formula  case  method  remark  result
one Cl2 molecule on free-standing monolayer h-BN with a ten-atom hole (two fused rings) whose 8 rim atoms each carry one H  the relaxed defect's two sides differ, and one is called the upper  RPBE-D3(0) on r2SCAN+rVV10 geometries  r2SCAN+rVV10 missed its lab check on the few such cases measured; bonds of the sheet break open; the molecule pulls one of the sheet's atoms from its place; HCl comes free of the sheet; one such state, which may not be the lowest  energy relative to the free gas (dissociated) -2.62 eV
the reaction cyclo[C(CH2CH3)(SiCl2)CHCHCHCH]* → (EtCp)* + SiCl2* on Si-terminated NiSi2(111)  -  harmonic transition-state theory on r2SCAN+rVV10//rev-vdW-DF2  the same calculation in rev-vdW-DF2 missed its lab check on barriers  log10 of the forward rate constant in s⁻¹ at 200 °C -3.2; log10 of the forward rate constant in s⁻¹ at 300 °C -0.3; log10 of the forward rate constant in s⁻¹ at 400 °C 1.8; log10(k_rev/s⁻¹) at 300 °C, per site at unit coverages -0.3
amorphous SiO2 with 4.1 OH per nm²  reaction iPrOH → OiPr* + H* (by O-H scission, opening one of the surface's Si-O bonds; iPrOH = isopropanol), 1.45 nm² cell, gas at 10 Pa  transition-state theory on r2SCAN+rVV10  this method missed its lab check on sticking probabilities; a higher saddle may lie on the way; a lower path may exist; one patch of a glass that a learned potential made; the product can fall back, so it assumes a further step that takes 1 s; the slab has a lower form; with estimated vibrations  log10 of the net rate per site in s⁻¹ at 150 °C, for this reaction in the absence of competing ones -3.8; log10 of the net rate per site in s⁻¹ at 250 °C, for this reaction in the absence of competing ones -4.6; log10 of the net rate per site in s⁻¹ at 350 °C, for this reaction in the absence of competing ones -6.0; log10 of the net rate per site in s⁻¹ at 450 °C, for this reaction in the absence of competing ones -7.0
gas-phase dissociative electron attachment e⁻ + SbH2(iPr) → SbH(iPr)⁻ + H  -  B2GP-PLYP-D3(BJ)//ωB97X-D3(BJ)  not checked against measurements  thermochemical onset at 0 K 1.58 eV